The step along [011] on the (100) surface of iridium [Fm-3m] (unreconstructed, one layer high) was studied in r2SCAN+rVV10 on rescaled PBEsol geometries (remark: this method missed its lab check; not converged with the slab's thickness or the k-mesh), where its step formation energy per length (extrapolated to an isolated step from terraces 4.1 to 14.9 Å wide) equals 71.1 meV/Å.
Within LDA on rescaled PBEsol geometries, the step along [010] on the Al-ended (100) surface of nickel monoaluminide [Pm-3m] (unreconstructed, one layer high) (remark: the same calculation in r2SCAN+rVV10 missed its lab check; not converged with the slab's thickness or the k-mesh) is found to have a step formation energy per length (extrapolated to an isolated step from terraces 5.7 to 14.3 Å wide) of 8.9 meV/Å.
Within DFT (PBEsol), the step along [0-11] (that of faces tilted towards (100)) on the (211) surface of molybdenum [Im-3m] (unreconstructed, one layer high) (remark: the same calculation in r2SCAN+rVV10 missed its lab check; depends on the convention for the terraces' area, here their perpendicular projection) is found to have a step formation energy per length (extrapolated to an isolated step from terraces 4.5 to 15.4 Å wide) of 106.8 meV/Å.
Within LDA on rescaled PBEsol geometries, the step along [1-12] on the (110) surface of copper [Fm-3m] (unreconstructed, one layer high) (remark: the same calculation in r2SCAN+rVV10 missed its lab check) is found to have a step formation energy per length (extrapolated to an isolated step from terraces 4.1 to 12.4 Å wide) of 41.2 meV/Å.